First-principles data

Q: What does BEEF-vdW give for the (110) surface of ZrAg2In (Fm-3m) (9.5 Å film)?
A: The work function is 4.6 eV.

Task: estimate the HSE06 result for Pt substituting for Ta in TaAs (I41md) (1 in 18).
Answer: computed HOMO-LUMO energy gap ΔEHL 0.000 eV

Q: What does r2SCAN give for the (101) surface of MoPt (P4/mmm) (4.5 Å film)?
A: The surface energy per unit area is 2.2 J/m2.

Task: estimate the PBEsol result for the (100) surface of In2PAs (Pmn21) (10.6 Å film).
Answer: surface energy per unit area 0.6 J/m2

Task: estimate the MACE-MPA-0 (machine-learned potential) result for the (100) face of SrIrBN (P4/nmm, no. 129) (16.9 Å film).
Answer: surface energy per unit area 1.4 J/m2

Task: estimate the LAK result for LiHfRhPb (F-43m, no. 216).
Answer: median optical transition energy 3.180 eV

Task: estimate the PBEsol+DMFT result for the (110) surface of Rh4CoGa5 (P4/mmm) (4.2 Å film).
Answer: largest long-lived d-shell local moment in the paramagnetic state 0.870 μ_B, maximum short-time (τ = 0) d-shell moment 1.572 μ_B and quasiparticle mass renormalisation 1.795

Q: What does r2SCAN give for BaZn2AlGe (I4mm)?
A: The density of states within about 0.4 eV of the Fermi energy is 0.307 states/eV per atom.

Q: What does EAM (force field) give for Pt₃AgCu₄ (Pmm2, no. 25)?
A: The shear modulus (VRH average) is 40.64 GPa, the aggregate Young's modulus Y (VRH) is 112.4 GPa, the max. Γ phonon freq. (computed cell) is 245.8 cm^-1, the Poisson's ratio from the Hill-averaged bulk and shear moduli is 0.383, the polycrystalline longitudinal elastic wave velocity vl is 3.795 km s⁻¹ and the transverse elastic wave velocity in the polycrystal is 1.654 km s⁻¹.

Q: What does r2SCAN give for a (001) film of ScZr₈ (about 9 Å thick)?
A: The density of states within about 0.2 eV of the Fermi energy is 1.344 states/eV per atom.

Task: estimate the r2SCAN result for a neutral Ta vacancy in TaSn3S2Se6 (P3m1) (48-atom cell).
Answer: density of states within about 0.4 eV of the Fermi energy 0.197 states/eV per atom

Task: estimate the optPBE-vdW result for a neutral interstitial H atom (Hᵢ) in Ti₃CuZn₂ (P4/mmm, no. 123) (24-atom cell).
Answer: density of states within about 0.4 eV of the Fermi energy 1.078 states/eV per atom

Q: What does HSE06 give for a neutral Zn vacancy in Ag4Zn2Al (Cmmm) (28-atom cell, from the pure elements) (remark: doubtful: it includes the strain energy of another functional's geometry)?
A: The formation energy E_f is 0.7 eV.

Task: estimate the BEEF-vdW result for the (010) surface of MgZr3Pt2PdAl2 (Amm2) (6.2 Å film) (remark: doubtful).
Answer: density of states within about 0.2 eV of the Fermi energy 1.141 states/eV per atom

Task: estimate the AM05 result for the (10-10) face of La₃Pt₂CuIn₃ (P-62m, no. 189) (13.3 Å film) (remark: doubtful: it includes the strain energy of another functional's geometry).
Answer: surface energy per unit area 1.3 J/m2

Task: estimate the PBEsol result for Bi substituting for Sn (next to 2 Ag and 5 Au) in Au7AgIn6Sn2 (Pmm2) (1 in 4) (remark: doubtful).
Answer: ΔE_sub 0.3 eV